{"formula": "Pb4SnS3Se2", "sg": "Imm2", "xc": "GW (G0W0@HSE06)", "calculated E_gap [eV]": 0.42}